According to transition-state theory on r2SCAN+rVV10, tetrakis(dimethylamido)hafnium adsorbed on a full inhibitor layer of butylsilane (bound by SiH3(nBu) → SiC4H10* + H2; 6.3 per nm²) on bare Ru(0001) (1.57 nm² cell, gas at 10 Pa) (remark: not checked against measurements; the reference layer relaxed to a lower form; with estimated vibrations) has a log10 of the equilibrium site occupancy (fraction of sites) by the intact molecule at 250 °C, neglecting reactions of -9.7.
According to transition-state theory on optB88-vdW//r2SCAN+rVV10, RuO4 adsorbed on a full inhibitor layer of hexanethiol (bound by HexSH → C6H13S* + ½ H2; 5.6 per nm²) on pristine (100) surface of TiN (1.78 nm² surface unit cell, gas-phase pressure of 10 Pa) (remark: not checked against measurements; with estimated vibrations) has a log10 of the equilibrium site occupancy (fraction of sites) by the intact molecule at 250 °C, neglecting reactions of -6.6.
According to transition-state theory on optB88-vdW//r2SCAN+rVV10, MoO2Cl2 adsorbed on a full inhibitor layer of phenol (bound by phenol + OH* → C6H5O* + H2O; 4.1 per nm²), less one molecule per cell, on amorphous SiO₂ with 4.1 OH/nm² (1.45 nm² surface unit cell, gas-phase pressure of 10 Pa) (remark: not checked against measurements; one patch of a glass that a learned potential made; the slab has a lower form; with estimated vibrations) has a log10 of the equilibrium site occupancy (fraction of sites) by the intact molecule at 400 °C, neglecting reactions of -8.4.
At the transition-state theory on rev-vdW-DF2//r2SCAN+rVV10 level, HfI4 adsorbed on a full inhibitor layer of butanethiol (bound by BuSH → C4H9S* + ½ H2; 6.1 per nm²), less one molecule per cell, on bare W(110) surface (1.48 nm² surface unit cell, gas-phase pressure of 10 Pa) (remark: not checked against measurements; the reference layer relaxed to a lower form; with estimated vibrations) shows a log10 of the equilibrium site occupancy (fraction of sites) by the intact molecule at 250 °C, neglecting reactions of -10.1.